DFT results

adsorbed Sn_4 cluster on the clean (001) surface of C54-type TiSi2, minimum-energy configuration found, non-reacted with the surface by r²SCAN+rVV10 (remark: this method missed its lab check; rests on an intact structure that is metastable against reacting with the surface; the thin slab distorts; the surface is metastable, as it has a lower form) => detachment energy of one atom to an isolated adatom -0.09 eV
Mg cluster of 5 atoms on the hydroxylated α-Al2O3(0001) surface, with 15.3 bridging OH per nm², minimum-energy configuration found, non-reacted with the surface by rev-vdW-DF2 (remark: the same calculation in r2SCAN+rVV10 missed its lab check; may include a change of the surface itself) => detachment energy of one atom to an isolated adatom 0.35 eV